neutral Te atom interacting with a neutral Pt atom in vacuum, lowest electronic state found by scalar-relativistic r²SCAN -> highest occupied one-electron energy level at an internuclear separation of 1.5 Å -5.36 eV, highest occupied one-electron energy level at an internuclear separation of 1.6 Å -5.31 eV, highest occupied one-electron energy level at an internuclear separation of 1.8 Å -5.38 eV, highest occupied one-electron energy level at an internuclear separation of 2 Å -5.57 eV, highest occupied one-electron energy level at an internuclear separation of 2.2 Å -5.78 eV
neutral Ru atom interacting with a neutral I atom in vacuum, lowest electronic state found by scalar-relativistic r²SCAN -> highest occupied one-electron energy level at an internuclear separation of 0.8 Å -4.52 eV, highest occupied one-electron energy level at an internuclear separation of 0.9 Å -4.96 eV, highest occupied one-electron energy level at an internuclear separation of 1 Å -5.16 eV, highest occupied one-electron energy level at an internuclear separation of 1.1 Å -5.15 eV, highest occupied one-electron energy level at an internuclear separation of 1.2 Å -4.44 eV, highest occupied one-electron energy level at an internuclear separation of 1.3 Å -5.10 eV
neutral P atom interacting with a neutral Nb atom in vacuum, lowest electronic state found by scalar-relativistic r²SCAN -> highest occupied one-electron energy level at an internuclear separation of 0.2 Å -3.68 eV, highest occupied one-electron energy level at an internuclear separation of 0.25 Å -3.22 eV, highest occupied one-electron energy level at an internuclear separation of 0.3 Å -3.19 eV, highest occupied one-electron energy level at an internuclear separation of 0.35 Å -3.13 eV, highest occupied one-electron energy level at an internuclear separation of 0.4 Å -2.42 eV, highest occupied one-electron energy level at an internuclear separation of 0.45 Å -4.92 eV
neutral Mn atom interacting with a neutral Kr atom in vacuum, lowest electronic state found by scalar-relativistic r²SCAN -> highest occupied one-electron energy level at an internuclear separation of 1.2 Å -4.18 eV, highest occupied one-electron energy level at an internuclear separation of 1.3 Å -3.46 eV, highest occupied one-electron energy level at an internuclear separation of 1.4 Å -2.96 eV, highest occupied one-electron energy level at an internuclear separation of 1.5 Å -2.62 eV, highest occupied one-electron energy level at an internuclear separation of 1.6 Å -3.23 eV, highest occupied one-electron energy level at an internuclear separation of 1.8 Å -3.56 eV
neutral Be atom interacting with a neutral Ba atom in vacuum, lowest electronic state found by scalar-relativistic r²SCAN -> highest occupied one-electron energy level at an internuclear separation of 1.5 Å -3.18 eV, highest occupied one-electron energy level at an internuclear separation of 1.6 Å -3.17 eV, highest occupied one-electron energy level at an internuclear separation of 1.8 Å -3.12 eV, highest occupied one-electron energy level at an internuclear separation of 2 Å -3.20 eV, highest occupied one-electron energy level at an internuclear separation of 2.2 Å -2.95 eV, highest occupied one-electron energy level at an internuclear separation of 2.4 Å -2.62 eV
neutral O atom interacting with a neutral Rh atom in vacuum, lowest electronic state found by scalar-relativistic r²SCAN -> highest occupied one-electron energy level at an internuclear separation of 0.45 Å -5.23 eV, highest occupied one-electron energy level at an internuclear separation of 0.5 Å -4.79 eV, highest occupied one-electron energy level at an internuclear separation of 0.6 Å -4.31 eV, highest occupied one-electron energy level at an internuclear separation of 0.7 Å -4.00 eV, highest occupied one-electron energy level at an internuclear separation of 0.8 Å -3.85 eV, highest occupied one-electron energy level at an internuclear separation of 0.9 Å -3.85 eV
neutral Ne atom interacting with a neutral Ba atom in vacuum, lowest electronic state found by scalar-relativistic r²SCAN (remark: the basis may hold a barely bound electron too tightly) -> highest occupied one-electron energy level at an internuclear separation of 0.35 Å -0.49 eV
neutral N atom interacting with a neutral Re atom in vacuum, lowest electronic state found by scalar-relativistic r²SCAN -> highest occupied one-electron energy level at an internuclear separation of 0.5 Å -4.44 eV, highest occupied one-electron energy level at an internuclear separation of 0.6 Å -4.33 eV, highest occupied one-electron energy level at an internuclear separation of 0.7 Å -4.01 eV, highest occupied one-electron energy level at an internuclear separation of 0.8 Å -2.86 eV, highest occupied one-electron energy level at an internuclear separation of 0.9 Å -4.01 eV, highest occupied one-electron energy level at an internuclear separation of 1 Å -4.09 eV